Formula & Symmetry & System & Theory & Remark & Electron band mass [m₀] & experiment \\
\hline
AlGaP2 & P-4m2 & - & r2SCAN+D3(BJ) & doubtful & 0.44 & - \\
CdSeTe5Zn5 & P3m1 & - & GGA-PBEsol & - & 0.09 & - \\
Re2O4Cl5 & P1 & -0.75% biaxial strain in the (001) plane & GGA-PBEsol & doubtful & 3.86 & - \\
O10Ta3V & Pm & biaxially strained by +1.5% in the (001) plane & r²SCAN & doubtful & 3.29 & - \\
F12LiNaSb2 & R-3m & - & GGA-PBE & - & 0.98 & - \\
F2H2InLi & R3m & at a pressure of 6 GPa & optB88-vdW & - & 0.49 & - \\
B5N6Sc & R32 & at a pressure of 0.5 GPa & PBE+D3(BJ) & - & 0.67 & - \\
AlInN2 & P3m1 & +1.5% strain applied along the [1-100] axis & GLLB-SC & - & 0.19 & - \\
CdInAlO4 & R3m & - & r²SCAN & - & 0.26 & - \\
elpasolite Cs2LiYCl6 & Fm-3m & - & GLLB-SC & - & 1.29 & - \\
AgLiZnS2 & I-4m2 & - & r²SCAN & - & 0.15 & - \\
Cd3MgS2Se2 & Cmm2 & - & PBEsol+D3(BJ) & - & 0.12 & - \\
Ga2In2SeTe3 & Fmm2 & biaxially strained by +3% in the (100) plane, cell otherwise fixed & r2SCAN+rVV10 & - & 0.21 & - \\
alpha-quartz silicon dioxide & P3221 & biaxially strained by +1% in the (0001) plane, cell otherwise fixed & LAK & - & 0.49 & SiO2 (amorphous): electron mass = 0.5 m_e (film, tunnelling effective mass, thermally grown thin oxide, Fowler-Nordheim tunnelling) \\
Al3InN4 & P3m1 & - & r2SCAN+D3(BJ)-ATM & - & 0.30 & - \\
Br2GeI2Sn & R3m & - & GGA-PBE & - & 0.37 & - \\
Ge3Sn3N8 & P-6 & - & rSCAN & - & 0.18 & - \\
Ga2AlB3N6 & R3 & at 1.5 GPa & r2SCAN+rVV10 & - & 0.49 & - \\
Ag2LiCl2Br & P3m1 & +3% biaxial strain in the (0001) plane, other dimensions held & GGA-PBE & - & 0.32 & - \\
GeMg2N4Sn & Pc & biaxially strained by -1% in the (001) plane & GGA-PBEsol & - & 0.19 & - \\
GeSi5 & P2/m & on the lattice of SnSi5 & GGA-PBE & - & 0.28 & - \\
Al2N4ScY & P4/mmm & - & WC & - & 0.27 & - \\
RuO4 & C2/c & at 4 GPa & r2SCAN+D3(BJ) & - & 2.88 & - \\
titanium orthosilicate (TiSiO4) & Cmmm & biaxially strained by +1% in the (010) plane & LDA & - & 0.77 & - \\